Calculated properties

## amorphous In-Zn oxide (In:Zn = 1:2), In atom (with a share of the trapped electrons; neighbours O at 2.14, 2.16, 2.21 and 2.21 Å; H at 2.37 Å; nearest metal In at 3.00 Å; 2.37 Å from the defect) at an O vacancy holding one H (charge -1; as H on metal; the missing O was bonded to 2 In and 2 Zn; nearest metals Zn at 1.9 Å, Zn at 2.0 Å, In at 2.2 Å, In at 2.4 Å and Zn at 3.3 Å)
HSE06 on r2SCAN geometries results
remark: such values missed their lab check, which had only other elements; a learned potential made the glass; it may ionize in a larger cell; metals trap two of the electrons, and in HSE06 such forms are almost never as stable as charge +1
¹¹⁵In quadrupolar coupling constant C_Q: 226 MHz
η$_{Q}$: 0.16

## amorphous indium gallium zinc oxide with an atomic ratio of In:Ga:Zn = 2:2:1, Ga atom (bonded to 6 O; 3.62 Å from the defect) at interstitial H (charge +1; as a hydroxyl; nearest metals In at 2.5 Å, In at 2.7 Å, In at 2.7 Å, In at 2.7 Å and Zn at 2.7 Å)
HSE06 on r2SCAN geometries results
remark: such values missed their lab check; a learned potential made the glass; includes a lasting rearrangement of the glass
⁷¹Ga quadrupolar coupling constant C_Q: -9.7 MHz

## wurtzite-type AlN with boron on 8.33% of the cation sites, filling adjoining basal planes sequentially, σ = 0, Al$_{44}$B$_{4}$N$_{48}$ cell, uniform +P → layered hexagonal → −P switching
LDA results
remark: not checked against measurements
polarization switching barrier: 256.8 meV per formula unit
energy of the polarization-reversed state with respect to the starting state, for a fixed dopant arrangement: -0.1 meV per formula unit

## bare Ru(0001) surface relative to amorphous SiO$_{2}$ with 4.1 OH nm⁻², initial uptake of tricarbonyl(trimethylenemethane)ruthenium after the inhibitor thiophene (100 Pa; a layer with a one-molecule gap in each cell wherever it stays), 10 Pa precursor partial pressure
transition-state theory on rev-vdW-DF2//r2SCAN+rVV10 (no better than guessing on published processes) results
remark: this method missed its lab check on sticking probabilities; first steps on ideal surfaces, not a film's selectivity; one patch of a glass that a learned potential made; the reference surface relaxed to a lower form; the slab has a lower form; this approach missed its lab check on selectivity; uptake on Ru(0001) is rough
log10 of the Ru(0001)/SiO$_{2}$ uptake rate ratio at 150 °C: 7.1

## HfCp2Cl2 adsorbed on bare θ-TaN(0001), ending in Ta, coverage 1.12 per nm², intact
rev-vdW-DF2 results
remark: the same calculation in r2SCAN+rVV10 missed its lab check; partly dissociated, with a bond stretched by over 18%; the surface is metastable, as it has a lower form; at best metastable, as a reacted form is lower in r2SCAN+rVV10
E$_{slab}$+ads − E$_{slab}$ − E$_{ads}$,free: -2.75 eV

## isolated system of one neutral molybdenum atom and one neutral ruthenium atom, energetically most favorable electronic state identified
scalar-relativistic r2SCAN results
energy spacing of the two most stable electronic configurations identified at an interatomic distance of 0.8 Å: 0.74 eV
energy spacing of the two most stable electronic configurations identified at an interatomic distance of 0.9 Å: 0.55 eV
energy spacing of the two most stable electronic configurations identified at an interatomic distance of 1 Å: 0.27 eV
energy spacing of the two most stable electronic configurations identified at an interatomic distance of 1.1 Å: 0.08 eV
energy spacing of the two most stable electronic configurations identified at an interatomic distance of 1.2 Å: 0.14 eV
energy spacing of the two most stable electronic configurations identified at an interatomic distance of 1.3 Å: 0.10 eV

## InGaZnO$_{4}$ (#10), platinum-for-gallium substitution (Pt$_\text{Ga}$), Ga and Zn ordered in rows, charge 0, spin 1/2, about Cs symmetry, nucleus: Zn with 4 O at 1.98 to 2.01 Å, 3.11 Å from the atom with the most spin, mean of 2 alike
PBEsol on HSE06 geometries results
remark: the isotropic part lacks core polarization
⁶⁷Zn isotropic hyperfine interaction A$_{iso}$: -3.89 MHz
axial hyperfine parameter b(⁶⁷Zn) (where A∥ = a + 2b): -1.22 MHz

## the gas-phase dissociation Te(NH2)(NEtMe)⁻ → Te(NH2)⁻ + NEtMe
ωB97M-V//ωB97X-D3(BJ) results
remark: not checked against measurements
dissociation energy at 0 K: 0.54 eV

## amorphous indium-zinc oxide (1:3 In:Zn), O atom (bonded to 1 In and 2 Zn; 3.24 Å from the defect) at an O vacancy holding one H (charge -1; as H on metal; the missing O was bonded to 1 In and 3 Zn; nearest metals Zn at 2.0 Å, Zn at 2.1 Å, Zn at 2.4 Å, In at 2.5 Å and Zn at 3.1 Å)
LAK on r2SCAN geometries results
remark: such values missed their lab check; a learned potential made the glass; it may ionize in a larger cell; metals trap two of the electrons, and in HSE06 such forms are almost never as stable as charge +1; includes a lasting rearrangement of the glass
¹⁷O QCC (C_Q): 3.88 MHz

## (110) surface of ZnF$_{2}$, reaction ZnH* + F* → Zn vacancy + ZnHF(g) at a top Zn atom (originally bonded to 5 F), simulation cell with a 1.65 nm² cross-section parallel to the surface
RPBE//r2SCAN+rVV10 results
remark: not checked against measurements; a state may be metastable
energy required for desorption of the etch product: 1.05 eV

## gaseous CrOCl4, name: tetrachlorooxochromium
ωB97M-V without VV10//ωB97X-D3(BJ) results
remark: spin-contaminated
permanent dipole moment (PDM): 1.93 D

## α-cristobalite SiO$_{2}$(101) slab terminated by 4.9 single Si–OH groups per nm² of surface, etch step (*O)3SiF + HF(g) + MeOH(g) → (*O)2SiF2 + *OH + CH3OH(g) (HF breaking the Si-O back bond, with MeOH as the proton's relay), computational cell spanning 1.63 nm² in the surface plane
rev-vdW-DF2//r2SCAN+rVV10 results
remark: r2SCAN+rVV10 missed its lab check on barriers; a better way to the gas may need less
max(E$_{later}$ − E$_{earlier}$) over all pairs of states on the reaction pathway, desorption included: 1.66 eV

## Mo (Im-3m), free-standing 0.63 nm thick (100) film, 4 atomic layers, 300 K, current along [001]
RPBE on rescaled r2SCAN geometries results
remark: not checked against measurements; functionals differ widely on its moments
G$_{ball}$/W (ΔE$_{F}$ = -0.2 eV): 11.1 G₀/nm
G$_{ball}$/W (ΔE$_{F}$ = -0.1 eV): 12.2 G₀/nm
G$_{ball}$/W (ΔE$_{F}$ = +0.1 eV): 8.57 G₀/nm
G$_{ball}$/W (ΔE$_{F}$ = +0.2 eV): 8.00 G₀/nm

## an O dangling bond (backed by one Si) near the interface of SiO2 on Si0.75Ge0.25(001) strained to Si, 5.3 Å into the amorphous SiO2 from interface 1, total charge 0, reaction: O-H + H′2 → O-H′ + HH′
HSE06 results
remark: one path at one site in one model; the reactants have a lower arrangement; the products have a lower arrangement; this method missed its lab check
reaction energy ΔE$_{r}$ (E$_{FS}$ − E$_{IS}$): -0.09 eV

## O$_{2}$/MoSi$_{2}$(10$\bar{1}$1) (hexagonal phase, Si termination)
detailed balance with unit sticking on r2SCAN+rVV10//rev-vdW-DF2 results
remark: the same calculation in rev-vdW-DF2 missed its lab check on binding energies
log10(k$_{d}$/s⁻¹) for desorption at 200 °C: -13.5
log10(k$_{d}$/s⁻¹) for desorption at 300 °C: -8.3
log10(k$_{d}$/s⁻¹) for desorption at 400 °C: -4.7

## CH$_{2}$CHCH(ads) → CHCHCH(ads) + H(ads) on NiAl(110) with mixed Al/Ni termination
rev-vdW-DF2 results
r(C···H) of the scissile bond in the transition structure: 1.83 Å
abs(ν$_{imag}$) at the TS, rigid slab: 687 cm^-1
Bader charge on the adsorbate in the transition state (net): -1.64 e
ZPVE correction to the forward barrier height: -0.13 eV

## the gas-phase dissociation ZnMe(CH2SiMe3)⁻ → ZnMe + CH2SiMe3⁻
ωB97M-V//ωB97X-D3(BJ) results
remark: not checked against measurements; more diffuse functions might bind the anion more; the ion is at best metastable
dissociation energy at 0 K: 1.96 eV

## gaseous InH3(AsH3), name: (arsine)trihydridoindium
ωB97M-V//ωB97X-D3(BJ) results
r$_{rms}$ (added-electron orbital, anion at its optimized geometry): 2.7 Å

## AlBr2I adsorbed on Al/Sc-terminated Al3Sc(111)
detailed balance with unit sticking on optB88-vdW//rev-vdW-DF2 results
remark: the same calculation in rev-vdW-DF2 missed its lab check on binding energies; some starts fell apart, so it may be short-lived
log10(k$_{d}$/s⁻¹) for desorption at 200 °C: -6.6
log10(k$_{d}$/s⁻¹) for desorption at 300 °C: -2.6
log10(k$_{d}$/s⁻¹) for desorption at 400 °C: 0.3

## gas-phase dissociation AsH(tBu)⁻ → AsH + tBu⁻
ωB97M-V//ωB97X-D3(BJ) results
remark: not checked against measurements
dissociation energy at 0 K: 3.44 eV

## gaseous GeMe3(O2CH), name: (formato)trimethylgermane
r2SCAN-D4//ωB97X-D3(BJ) results
remark: not checked against measurements; the ion is at best metastable
adiabatic EA with the anion optimized to a complex of weakly interacting fragments: -0.47 eV
anion vertical detachment energy (anion consists of loosely bound fragments): 2.91 eV

## the gas-phase ion-pair formation e⁻ + ReI3 → ReI2⁺ + I⁻ + e⁻
B2GP-PLYP-D3(BJ)//ωB97X-D3(BJ) results
remark: not checked against measurements
thermochemical onset at 0 K: 7.68 eV

## c-BN, germanium-for-boron substitution (Ge$_\text{B}$)
r2SCAN results
number of unpaired electrons (q = +1): 0.0
number of unpaired electrons (q = 0): 1

## clean W(110), Mo(CO)6 adsorbed on a full inhibitor layer of trimethoxy(propyl)silane (bound by Si(nPr)(OMe)3 → SiC5H13O2* + CH2O* + ½ H2; 2.0 per nm²), less one molecule per cell,, cell footprint 1.48 nm²
transition-state theory on rev-vdW-DF2//r2SCAN+rVV10 results
remark: not checked against measurements; the reference layer relaxed to a lower form; with estimated vibrations
lg(k$_{des}$/s⁻¹), molecular desorption, T = 150 °C: 11.8

## glassy Ga$_{2}$O$_{3}$, O atom (neighbours Ga at 1.88 Å (which has 3 O), Ga at 1.90 Å (4 O), Ga at 1.92 Å (5 O); 2.95 Å from the defect) at an O vacancy (charge +1; the missing O was bonded to 4 Ga; nearest metals Ga at 1.8 Å, Ga at 2.2 Å, Ga at 2.2 Å, Ga at 2.3 Å and Ga at 3.4 Å)
HSE06 on r2SCAN geometries results
remark: a learned potential made the glass; this form is never the stable one in HSE06
l = 0 component of the spin population in the atom's PAW augmentation sphere: 0.005 electrons
l = 1 projected spin population in the atom's PAW augmentation sphere: 0.043 electrons

## aqueous C4H8NO4⁺, singlet, protonated at amine N and carboxyl O ×2; ligand, in any protonation state: L-aspartate
ωB97M-V/SMD//B3LYP-D4 with no outer waters results
E$_{HOMO}$: -11.082 eV
LUMO level (possibly a diffuse orbital): 0.761 eV
continuum solvation energy: -328.2 kJ/mol
dipole moment in the center-of-mass frame: 8.13 D

## wurtzite AlN with Sc on 25% of the cation sites, with the dopants confined to every second basal plane, stress-free, Al36Sc12N48 cell, uniform polarization reversal through the layered hexagonal structure
HSE06 on r2SCAN+rVV10 geometries results
remark: not checked against measurements
polarization switching barrier: 130.7 meV per formula unit

## isolated slab with 6 metal-atom layers built from bulk ferroelectric Pca21 Hf$_{0.5}$Zr$_{0.5}$O$_{2}$ in the (001) orientation, polar axis along [001], Hf and Zr ordered in alternate layers, 1×2 supercell, OH⁻ and H⁺ adsorbed on the positive and negative faces respectively, 3 of each per 53 Å²
HSE06 on r2SCAN+rVV10 geometries results
remark: not checked against measurements; sensitive to the arrangement of H
vacuum level step across the film (positive-polarization side minus negative-polarization side): 0.72 eV

## wurtzite GaN with B on 8.33% of the cation sites, (0001) film at +1% biaxial strain, one quasi-random Ga44B4N48 cell
LDA results
remark: the same calculation in HSE06 missed its lab check
computed electronic band gap (counting any defect levels): 2.27 eV

## amorphous indium-zinc oxide (1:1 In:Zn), Zn atom (bonded to 4 O; 2.66 Å from the defect) at interstitial H (charge -1; as a hydroxyl; nearest metals Zn at 2.7 Å, In at 2.7 Å, In at 2.8 Å, Zn at 2.8 Å and In at 3.0 Å)
HSE06 on r2SCAN geometries results
remark: such values missed their lab check; a learned potential made the glass; it may ionize in a larger cell; metals trap two of the electrons, and in HSE06 such forms are almost never as stable as charge +1; includes a lasting rearrangement of the glass; the sign means little, as η is near 1
⁶⁷Zn quadrupolar coupling constant C_Q: 26.8 MHz

## Σ17 (223)[1-10] symmetric tilt grain boundary in bcc Ta
r2SCAN results
remark: this method missed its lab check; may depend on the cell's size
grain boundary formation energy: 1.184 J/m^2
V$_{xs}$/A: 0.08 Å

## gas-phase oxygen transfer Ru(PhEt) + N2O → RuO(PhEt) + N2, PhEt: ethylbenzene
r2SCAN-D4//ωB97X-D3(BJ) (ωB97X-V for some structures) results
remark: the same calculation in ωB97M-V missed its lab check on transition metals' reaction enthalpies
H(products) − H(reactants) at 298 K: -334.9 kJ/mol